Task: estimate the rev-vdW-DF2 result for atomic Cl adsorbed on Rh(111) precovered with 7.9 CO per nm² (1.01 nm² cell) (remark: this method missed its lab check on clean surfaces).
Answer: adsorption energy E_ads (negative = bound) -2.94 eV and change in adsorption energy relative to the clean surface (positive = weaker binding) 0.66 eV

Q: What does rev-vdW-DF2 give for SiCl2F2* on Si-terminated t-WSi2(112) (remark: this method missed its lab check)?
A: The adsorption energy E_ads (negative = bound) is -0.33 eV and the E_f (vs. HF(g), SiH4(g), HCl(g), H2(g)) is -4.46 eV.

Q: What does r2SCAN+rVV10 give for SiH2Cl2 on the fully Si–CH3 terminated Si(111) surface (molecularly adsorbed at 0.87 per nm²) (remark: not checked against measurements)?
A: The adsorption energy (negative if bound) is -0.27 eV.

Q: What does HSE06-D3//r2SCAN+rVV10 give for atomic H adsorbed on hydroxylated α-Al2O3(0001), with 5.1 terminal OH and 5.1 bridging OH per nm² (coverage 0.73 per nm²) (remark: not checked against measurements)?
A: The adsorption energy (negative if bound) is -0.08 eV and the ΔE_ads relative to ½ H2(g) is 2.19 eV.

Q: What does rev-vdW-DF2//r2SCAN+rVV10 give for SiH3(NMe2) adsorbed on diamond(100)-(2×1), with one H on each dimer atom (molecularly adsorbed at 0.99 per nm²) (remark: not checked against measurements)?
A: The adsorption energy (negative if bound) is -0.36 eV.

Q: What does RPBE give for OCH3 on clean Cu(111) (molecularly adsorbed at 1.14 per nm²) (remark: the same calculation in r2SCAN+rVV10 missed its lab check)?
A: The adsorption energy (negative if bound) is -1.94 eV.

Q: What does HSE06-D3//r2SCAN+rVV10 give for CF3COOH adsorbed on a free monolayer of MoS2 (coverage 0.72 per nm², intact) (remark: not checked against measurements)?
A: The adsorption energy (negative if bound) is -0.39 eV.

Q: What does RPBE//rev-vdW-DF2 give for Al(CH3)Cl2_ads on ruthenium (0001) (remark: the same calculation in rev-vdW-DF2 missed its lab check; a bond is so stretched that an adsorbate may be little more than its pieces; some starts fell apart, so it may be short-lived)?
A: The adsorption energy E_ads (negative = bound) is -1.01 eV and the E_f (vs. Al(s), CH4(g), HCl(g), H2(g)) is -2.43 eV.

Q: What does optB88-vdW//rev-vdW-DF2 give for MoOF4_ads on molybdenum (321) (remark: the same calculation in rev-vdW-DF2 missed its lab check; some starts fell apart, so it may be short-lived)?
A: The adsorption energy E_ads (negative = bound) is -4.45 eV and the E_f (vs. Mo(s), HF(g), H2O(g), H2(g)) is -6.10 eV.

Task: estimate the CCSD(T)-corrected RPA+rSE//r2SCAN+rVV10 result for AlMe2Cl adsorbed on amorphous SiO2 with 4.1 OH per nm² (molecularly adsorbed at 0.69 per nm²) (remark: not checked against measurements; one small patch, and a learned potential made the glass; counts from the monomer, though the vapour can be largely dimers; the surface is metastable, as it has a lower form).
Answer: adsorption energy (negative if bound) -1.45 eV

Q: What does ωB97M-V//r2SCAN+rVV10 give for Br2/β-Si3N4(0001) with 6.0 NH2 and 6.0 NH per nm² (molecularly adsorbed at 0.67 per nm²) (remark: not checked against measurements)?
A: The adsorption energy (negative if bound) is -0.52 eV.

Q: What does RPBE-D3//r2SCAN+rVV10 give for HF on the hydroxylated (111) surface of cubic bixbyite In2O3, 3.4 bridging OH nm⁻² (molecularly adsorbed at 0.56 per nm²) (remark: not checked against measurements; at best metastable, as a reacted form is lower in r2SCAN+rVV10)?
A: The adsorption energy (negative if bound) is -0.85 eV.